Formula	Symmetry	Functional	Remark	Result
Ru₃LiC	Pm-3m, no. 221	r²SCAN	-	formation enthalpy 0.29 eV atom⁻¹
ordered MgHf₀.₅Zr₀.₅N₂	P2/m, no. 10	GGA-PBEsol	doubtful	electron effective mass m* 0.33 m₀
Ni₂Fe₇	P-31m, no. 162	r2SCAN+rVV10	-	cell volume per atom 11.6 A^3/atom
Hf₂Si₅C₇	R3m, no. 160	PET-OMat-S (machine-learned potential)	-	G_VRH 68.53 GPa; Young's modulus E in the Hill approximation 182.0 GPa; C11 347.0 GPa; C12 90.99 GPa; C13 74.85 GPa; C33 410.7 GPa